trigonal Al4O3(BO3)2 in P-3c1, trigonal | DD-r²SCANH | excess of the least direct gap over the band gap by DD-r2SCANH: 0.00 eV
trigonal Mg2ZrBr6 in P3m1, trigonal | DD-r²SCANH with spin-orbit coupling | excess of the least direct gap over the band gap by DD-r2SCANH: 0.16 eV
KInTe2 in I4/mcm | DD-r²SCANH with spin-orbit coupling | excess of the least direct gap over the band gap by DD-r2SCANH: 0.38 eV
tetragonal Na2MgC4 in P42/nmc, tetragonal | DD-r²SCANH | excess of the least direct gap over the band gap by DD-r2SCANH: 0.22 eV
ThSiO4 in I41/a | DD-r²SCANH with spin-orbit coupling | excess of the least direct gap over the band gap by DD-r2SCANH: 0.10 eV
MgSe in P42/mnm | DD-r²SCANH with spin-orbit coupling | excess of the least direct gap over the band gap by DD-r2SCANH: 0.00 eV
cubic CsRbPa2Se6 in Fm-3m, cubic | DD-r²SCANH with spin-orbit coupling | excess of the least direct gap over the band gap by DD-r2SCANH: 0.00 eV
ringwoodite (Mg2SiO4) | DD-r²SCANH | excess of the least direct gap over the band gap by DD-r2SCANH: 0.02 eV